Calculated properties

Within HSE06, an indium–oxygen divacancy (V_In–V_O) in IGZO (P2/m) (atomically ordered alloy) is found to have a net magnetic moment of the defect with charge 0 of 1 Bohr magnetons and a net magnetic moment of the defect with charge -1 of 0 Bohr magnetons.
The Cl–P complex (Cl_Se–P_Se) in 2H-tungsten diselenide was studied in HSE06, where its net magnetic moment of the defect with charge 0 equals 0 Bohr magnetons.
Within HSE06, the N–Zn complex (N_O–Zn_Cu) in cuprous oxide (Pn-3m) is found to have a net magnetic moment of the defect with charge 0 of 0 Bohr magnetons.
Within HSE06, a Ge-for-Y substitution (Ge_Y) in bixbyite yttrium oxide (remark: some electrons of Ge_Y(-3) may be the host's own) is found to have a net magnetic moment of the defect with charge -3 of 0 Bohr magnetons.
The Sb–vacancy complex (Sb_Si–V_Si) in zinc-blende SiGe (atomically ordered alloy) was studied in HSE06 (remark: Sb_Si–v_Si(-1) can rearrange into a lower defect; Sb_Si–v_Si can rearrange into a lower defect; another spin is within 0.1 eV), where its net magnetic moment of the defect with charge -1 equals 2 Bohr magnetons.
Si on Hf's site next to a vacancy of Hf in HfSiO4 (I41/amd) was studied in HSE06 (remark: the host may rearrange around Si_Hf–v_Hf(+1); another spin is within 0.1 eV), where its net magnetic moment of the defect with charge +1 equals 3 Bohr magnetons.
Be on Ga's site next to Zr on Ga's site in beta-Ga2O3 (C2/m) was studied in HSE06, where its net magnetic moment of the defect with charge +1 equals 1 Bohr magnetons and its net magnetic moment of the defect with charge 0 equals 0 Bohr magnetons.
F on S's site next to Se on S's site in 2H-MoS2 (P63/mmc) was studied in HSE06 (remark: F_S–Se_S(0) has its parts in two layers), where its net magnetic moment of the defect with charge 0 equals 1 Bohr magnetons.
Within HSE06, the vacancy–H complex (V_C–H_i) in zinc-blende silicon carbide (remark: the atom fills the vacancy) is found to have a net magnetic moment of the defect with charge +3 of 0 Bohr magnetons.
An interstitial H atom (H_i) in indium phosphide was studied in HSE06, where its net magnetic moment of the defect with charge +1 equals 0 Bohr magnetons and its net magnetic moment of the defect with charge -1 equals 0 Bohr magnetons.
Within HSE06, the Zr–H complex (Zr_Al–H_i) in alpha-alumina (R-3c) is found to have a net magnetic moment of the defect with charge +2 of 0 Bohr magnetons, a net magnetic moment of the defect with charge 0 of 0 Bohr magnetons, a net magnetic moment of the defect with charge -1 of 1 Bohr magnetons and a net magnetic moment of the defect with charge -2 of 2 Bohr magnetons.
Within HSE06, F on O's site next to N on O's site in monoclinic ZrO2 (P21/c) is found to have a net magnetic moment of the defect with charge +3 of 1 Bohr magnetons, a net magnetic moment of the defect with charge 0 of 0 Bohr magnetons and a net magnetic moment of the defect with charge -1 of 1 Bohr magnetons.